Q: What does r2SCAN+rVV10 with HSE06 band edges give for technetium(10-11)/aluminum nitride (11-20) (remark: this method failed a lab check: a barrier's change between two metals on one substrate)?
A: The electron barrier is 2.92 eV and the hole barrier is 2.73 eV.

Q: What does r2SCAN+rVV10 with HSE06 band edges give for R3m NiS(11-20) on P-3m1 MgCl2(0001) (remark: this method failed a lab check: a barrier's change between two metals on one substrate)?
A: The electron barrier is 3.63 eV and the hole barrier is 3.37 eV.

Q: What does r2SCAN+rVV10 with HSE06 band edges give for NdMg2(110)/beryllium sulfide (110) (remark: this method failed a lab check: a barrier's change between two metals on one substrate; 4f levels left out)?
A: The electron barrier is 1.23 eV and the hole barrier is 2.85 eV.

Q: What does r2SCAN+rVV10 with HSE06 band edges give for the magnesium(0001)/ML tungsten diselenide junction (remark: this method failed a lab check: a barrier's change between two contacts, against spectra)?
A: The electron barrier is 0.635 eV and the hole barrier is 1.11 eV.

Q: What does r2SCAN+rVV10 with HSE06 band edges give for ruthenium dioxide (100)/ceria(110) (remark: this method failed a lab check: a barrier's change between two metals on one substrate)?
A: The electron barrier is 1.27 eV and the hole barrier is 2.21 eV.

Task: estimate the r2SCAN+rVV10 with HSE06 band edges result for P41212 Ti5Si4(100) on P42/mnm TiO2(110) (remark: this method failed a lab check: a barrier's change between two metals on one substrate).
Answer: electron barrier 0.393 eV and hole barrier 2.98 eV

Q: What does r2SCAN+rVV10 with HSE06 band edges give for P63/mmc Ru(10-11) on I41/amd SrCu2O2(100) (remark: this method failed a lab check: a barrier's change between two metals on one substrate)?
A: The electron barrier is 1.63 eV and the hole barrier is 1.47 eV.

Q: What does r2SCAN with HSE06 band edges give for the Zr5Si3–InAlP2(001) interface (remark: this method failed a lab check: a barrier's change between two contacts on one III–V crystal; this method failed a lab check: a barrier's change between two nitrides or other such compounds on Si or Ge)?
A: The electron barrier is 1.17 eV and the hole barrier is 1.07 eV.

Task: estimate the r2SCAN+rVV10 with HSE06 band edges result for cubic tantalum nitride (100)/lithium hydroxide (001) (remark: this method failed a lab check: a barrier's change between two metals on one substrate).
Answer: electron barrier 1.12 eV and hole barrier 5.07 eV

Q: What does r2SCAN+rVV10 with HSE06 band edges give for Pd3Te2(010)/niobium iron antimonide (110) (remark: this method failed a lab check: a barrier's change between two metals on one substrate)?
A: The electron barrier is 0.457 eV and the hole barrier is 0.799 eV.

Q: What does r2SCAN+rVV10 with HSE06 band edges give for TiN(001) on Hf-ended SrHfO3(101) (orthorhombic perovskite structure)?
A: The electron barrier is 1.65 eV.

Q: What does r2SCAN+rVV10 with HSE06 band edges give for gold(111)/beryllium selenide (110) (remark: this method failed a lab check: a barrier's change between two metals on one substrate)?
A: The electron barrier is 1.85 eV and the hole barrier is 1.49 eV.